With r2SCAN meta-GGA, we obtain for Pt$_{2}$CuIn [P4/mmm] an elastic constant C$_{11}$ of 258 GPa, an elastic constant C$_{12}$ of 150 GPa, an elastic constant C$_{13}$ of 161 GPa, an elastic constant C$_{33}$ of 250 GPa, an elastic constant C$_{44}$ of 80.9 GPa and an elastic constant C$_{66}$ of 97.3 GPa.
With r2SCAN meta-GGA, we obtain for BaPd(SO$_{4}$)$_{2}$ [C2/m] an elastic constant C$_{44}$ of 24.1 GPa, an elastic constant C$_{55}$ of 14.9 GPa, an elastic constant C$_{66}$ of 8.9 GPa, an elastic constant C$_{15}$ of 3.5 GPa, an elastic constant C$_{25}$ of -10.5 GPa and an elastic constant C$_{35}$ of -11.3 GPa.
Calculations on ZrAl$_{2}$B$_{6}$ [P6/mmm] with r2SCAN meta-GGA yield an elastic constant C$_{11}$ of 519 GPa, an elastic constant C$_{12}$ of 118 GPa, an elastic constant C$_{13}$ of 73.7 GPa, an elastic constant C$_{33}$ of 352 GPa and an elastic constant C$_{44}$ of 85.3 GPa.
Calculations on V$_{10}$Ge$_{3}$Si$_{3}$ [Fmm2] with r2SCAN meta-GGA yield an elastic constant C$_{44}$ of 150 GPa, an elastic constant C$_{55}$ of 103 GPa and an elastic constant C$_{66}$ of 102 GPa.
Calculations on GdRuC$_{2}$ [Cmcm] with r2SCAN meta-GGA yield an elastic constant C$_{11}$ of 436 GPa, an elastic constant C$_{12}$ of 93.1 GPa, an elastic constant C$_{13}$ of 134 GPa, an elastic constant C$_{22}$ of 294 GPa, an elastic constant C$_{23}$ of 59.6 GPa and an elastic constant C$_{33}$ of 324 GPa.
Calculations on SrBOF3 [P21/c] with r2SCAN meta-GGA yield an elastic constant C$_{46}$ of -5.1 GPa.
Calculations on Hf$_{3}$GeN$_{2}$ [P6$_{3}$/mmc] with r2SCAN meta-GGA yield an elastic constant C$_{11}$ of 348 GPa, an elastic constant C$_{12}$ of 120 GPa, an elastic constant C$_{13}$ of 154 GPa, an elastic constant C$_{33}$ of 313 GPa and an elastic constant C$_{44}$ of 130 GPa.
Calculations on Ta$_{2}$Se$_{3}$ [P2$_{1}$/m] with r2SCAN meta-GGA yield an elastic constant C$_{44}$ of 60.6 GPa, an elastic constant C$_{55}$ of 52.3 GPa, an elastic constant C$_{66}$ of 44.4 GPa, an elastic constant C$_{15}$ of 23.7 GPa, an elastic constant C$_{25}$ of 13.7 GPa and an elastic constant C$_{35}$ of 19.5 GPa.
Calculations on C7H13N3O3 [P21] with r2SCAN+rVV10 yield an elastic constant C$_{46}$ of -0.1 GPa.
Calculations on BiMg$_{2}$InO$_{6}$ [R3] with r2SCAN meta-GGA yield an elastic constant C$_{15}$ of 0.6 GPa.
Calculations on Sc$_{4}$CO$_{3}$ [Pm$\bar{3}$m] with r2SCAN meta-GGA yield an elastic constant C$_{11}$ of 400 GPa, an elastic constant C$_{12}$ of 83.1 GPa and an elastic constant C$_{44}$ of 129 GPa.
With r2SCAN meta-GGA, we obtain for CaAgSn$_{2}$ [Cmcm] (remark: elastically unstable) an elastic constant C$_{44}$ of -7.6 GPa, an elastic constant C$_{55}$ of 35.8 GPa and an elastic constant C$_{66}$ of 17.2 GPa.